First-principles data

crystal; space group; case; method; remark; result
Hf2TaSe6; -; neutral Se vacancy (next to 3 Hf) in a sheet, 27-atom cell; DFT-r2SCAN; doubtful; DOS within ~0.4 eV of E_F 0.365 states/eV per atom
orthorhombic RuNiCu2Al4; Amm2; -; BEEF-vdW; -; DOS within ~0.4 eV of E_F 0.316 states/eV per atom
Cu3BiS4; Pmn21; Sn substituting for Bi, 1 in 4; DFT-PBEsol; -; DOS within ~0.4 eV of E_F 0.576 states/eV per atom
Sr2Rh4Ga3Sn; P-4m2; neutral Sn-on-Ga antisite (5-fold site), 30-atom cell; DFT-PBEsol; -; DOS within ~0.4 eV of E_F 0.453 states/eV per atom
trigonal IrCoCu2Al6; P3m1; Ni-for-Cu substitution (Ni_Cu) (next to 8 Al and 3 Co), 12.5% Ni; DFT-r2SCAN; -; DOS within ~0.4 eV of E_F 0.290 states/eV per atom
tetragonal Sr2LaCoMnO7; I4mm; neutral O vacancy (V_O) (next to 1 Co), 48-atom cell; DFT-HSE06; doubtful: the run may have ended in a false, metastable or unconverged electronic or spin state; "DOS within ~0.4 eV of E_F 0.039 states/eV per atom; spin polarization P close to the Fermi level 98.09 %; total spin magnetic moment of the cell 16 Bohr magnetons; largest local spin magnetic moment μ_spin 2.987 Bohr magnetons"
L12 AuCu3; Pm-3m; Ag substituting for Au, 1 in 8; r2SCAN+SOC; -; DOS within ~0.4 eV of E_F 0.285 states/eV per atom
hexagonal TiCr; P6_3/mmc; Fe-for-Cr substitution (Fe_Cr), 1 in 18; DFT-HSE06; doubtful: the cells may differ in a second way, such as a distortion that only some of them made, so their differences needn't come from the stated change; DOS within ~0.4 eV of E_F 0.781 states/eV per atom